Calculated properties

| Crystal | Symmetry | Case | Theory | Remark | Result |
|---|---|---|---|---|---|
| MgN6 | #70 | - | PET-OMAD-S (machine-learned potential) | doubtful: it relaxed to a cell whose proportions differ from the given one's by over 8% | compression modulus 9 GPa |
| Zr4AsN2S | #187 | - | HSE06 | - | DOS near E_F (about ±0.4 eV) 0.310 states/eV per atom |
| Zr5Ge3N | #193 | - | r2SCAN+SOC | - | formation energy per atom -1.2 eV atom⁻¹ |
| Zr2NiS4(010) | #8 | 5.5 Å film | SG4 | - | calculated band gap E_g 0.2 eV |
| Sr4Pt4InGaSn6 | #1 | - | PET-MAD-S 1.6 (machine-learned potential) | - | polycrystalline shear wave velocity 1.712 km s⁻¹; Debye temperature from elastic constants 195.4 K |
| BaCu2O4 | #88 | oxygen-site chlorine, 1 in 16 | r²SCAN | - | total spin magnetic moment of the cell 1 Bohr magnetons; max. atomic spin moment m_s 0.410 Bohr magnetons |
| NbTi2Si3C6 | #156 | - | r²SCAN | - | DOS near E_F (about ±0.4 eV) 0.248 states/eV per atom |
| TaRu3Ge2(110) | #123 | 8.5 Å film | LDA | doubtful: it includes the strain energy of another functional's geometry | surface formation energy 1.9 J/m² |
| chalcopyrite CuGaS2 | #122 | gallium-site germanium, 1 in 8 | r²SCAN | doubtful | total spin magnetic moment of the cell 0.110 Bohr magnetons; max. atomic spin moment m_s 0.018 Bohr magnetons |
| Ge2ZnO2BrCl | #2 | - | r²SCAN | doubtful: it includes the strain energy of another functional's geometry | energy relative to the composition-weighted average of Ge2ZnO2Cl2 and Ge2ZnO2Br2 in their C2/m forms 0.449 meV/atom |
| WMo2C3 | P-62m | - | r2SCAN+D3(BJ)-ATM+SOC | - | DOS near E_F (about ±0.4 eV) 0.196 states/eV per atom |
| Zr2AuC | #63 | - | r2SCAN+SOC | - | calculated band gap E_g 0.0 eV |
| CsTiSeS2 | P-1 | (110) surface, 13.7 Å film | HSEsol | - | E_vac − E_CBM 3.4 eV |
| Y3NiCu2Al3(10-10) | #189 | 6.0 Å film | r²SCAN | doubtful | DOS near E_F (about ±0.2 eV) 0.894 states/eV per atom |
| Ba5BiAs2 | #140 | - | SCAN+rVV10 | doubtful: the average over energy may be far from the value at the Fermi level itself, and can even change the other way | DOS near E_F (about ±0.4 eV) 0.484 states/eV per atom |
| Ir3Al4 | #166 | - | PET-MAD-S 1.6 (machine-learned potential) | - | formation energy per atom -0.9 eV atom⁻¹ |
| Ti2Ta | P6/mmm | - | GGA-PBEsol | - | DOS near E_F (about ±0.2 eV) 1.310 states/eV per atom; Fermi-surface average of v_F 2.844 10⁵ m/s; polycrystalline shear modulus in the Voigt-Reuss-Hill approximation 41.24 GPa; Hill-averaged Young's modulus 113.3 GPa; elastic tensor component C11 203.4 GPa; elastic tensor component C12 140.3 GPa |
| Hf3Ir2Au3 | P-62m | Pd substituting for Au, 1 in 9 | HSE12s | doubtful | DOS near E_F (about ±0.4 eV) 0.373 states/eV per atom |
| GdFeC2 | Amm2 | (010) surface, 13.5 Å film | GGA-PBEsol | doubtful | vacuum work function 4.1 eV |
| Bi5SbS4Te5 | #8 | freestanding sheet, 1 layer | r2SCAN+D3(BJ) | - | m_e* 0.14 m_e |
| KGeVCl6 | #149 | neutral interstitial chlorine, 27-atom cell, from the pure elements | SevenNet-l3i5 (machine-learned potential) | - | formation energy -0.3 eV |
| Ag2CdSiS4 | Pmn21 | Mg substituting for Ag, 1 in 8 | GGA-PBEsol | - | energy of substitution -0.9 eV |
| TeAsI | #11 | freestanding sheet, 2 layers | HISS+SOC | - | calculated minimum direct band gap 1.517 eV |
| Ca2Pd | P-62m | - | LDA | doubtful: it includes the strain energy of another functional's geometry | formation energy per atom -0.5 eV atom⁻¹ |
| LaYGa2 | I4/mmm | - | HSE06 | - | calculated band gap E_g 0.0 eV |
| Co6GaAl5(010) | #65 | 18.0 Å film | LDA | - | vacuum work function 5.1 eV |
| BaAg2Sn2(100) | #139 | 9.6 Å film | MS-B86bl | - | vacuum work function 3.5 eV |
| ZrSnGe2Si4O16 | #8 | - | r²SCAN | - | m_e* 0.49 m_e |
| Th2S2SeH2 | #166 | freestanding sheet, 3 layers | LDA | - | calculated band gap E_g 2.5 eV |
| LaPdMnGe2 | I-4m2 | - | PBEsol+DMFT | - | largest persistent d-electron local moment in the paramagnet 3.328 Bohr magnetons; largest unscreened (instantaneous) d-shell local moment 3.521 Bohr magnetons |
| FeCuO3 | #148 | - | GGA-PBEsol | not the ground state | magnetic moment 0.6 μ_B/atom |
| Y5CN4 | #166 | - | r²SCAN | - | DOS near E_F (about ±0.2 eV) 0.217 states/eV per atom; polycrystalline shear modulus in the Voigt-Reuss-Hill approximation 109.2 GPa; Hill-averaged Young's modulus 266.9 GPa; elastic tensor component C11 300.7 GPa; elastic tensor component C12 96.39 GPa; elastic tensor component C13 81.93 GPa |